Calculated properties

Zn2GeO4 (#65) / rigid-ion Morse (force field) / lowest ω_opt(Γ) (< 0 if imaginary) 109.0 cm-1
CaAg2Zn2 (#139) / DFT-LDA / DOS near EF (about ±0.2 eV) 0.443 states/eV per atom
RbLiS (#216) / HSE06 hybrid DFT / computed bandgap energy 3.27 eV
CaBe2P2 (#164) / PET-OMAD-S (machine-learned potential) / isotropic shear modulus μ (Hill approximation) 61.60 GPa / Young's modulus (Voigt–Reuss–Hill average) 148.8 GPa / stiffness matrix element C11 182.5 GPa / stiffness matrix element C12 35.14 GPa / stiffness matrix element C13 39.29 GPa / stiffness matrix element C33 170.4 GPa
Si2GeSn (#42), under an applied pressure of 2 GPa / WC / computed bandgap energy 0.00 eV
RaB2H6 (R3m) / r2SCAN meta-GGA / lowest ω_opt(Γ) (< 0 if imaginary) 109.7 cm-1 / mean clamped-ion dielectric constant 3.044 / mean long-wavelength refractive index 1.745 / ne − no -0.021
SnSi3Ge6 (#8) / r2SCAN meta-GGA / directionally averaged hole effective mass (harmonic mean) 0.114 m₀ / ω_max(Γ) of the simulation cell 399.7 cm-1 / E_mix (ref. SnGe9 and SnSi9, both Imm2) 13.05 meV/atom
Nb2Ir3 (#71) / HSE06 hybrid DFT / compression modulus 295 GPa
SrLaPt2P2 (#164) / DFT (PBEsol) / stiffness matrix element C33 132.6 GPa / stiffness matrix element C44 40.59 GPa / unscreened plasma energy averaged over polarisation directions 3.716 eV / intraband plasma energy for polarisation parallel to the basal plane 4.520 eV / Drude ħω_p (c-axis component) 0.747 eV / directionally averaged resistivity–mean free path product 26.61 10⁻¹⁶ Ω m²
Mg6AuGa (#139) / DFT (PBEsol) / DOS near EF (about ±0.2 eV) 0.335 states/eV per atom
Ca2AuZn6 (#164) / SevenNet-l3i5 (machine-learned potential) / V/N 19.2 Å³/atom
SrSnSeO6 (P312), on the lattice of CaSnSeO6 / r2SCAN meta-GGA / static dielectric constant κ 9.3
Ga2AlBP4 (Amm2) / MACE-MPA-0 (machine-learned potential) (remark: without LO-TO splitting) / ω_max(Γ) 484 cm-1
LaAlO3 (Imma) / DFT (PBEsol) / θD from elastic constants 579.5 K
CuPN2 (#122), +0.8% [001] uniaxial strain / TM / computed bandgap energy 1.84 eV
CdAt2 (#122) / PBEsol+SOC / computed bandgap energy 0.68 eV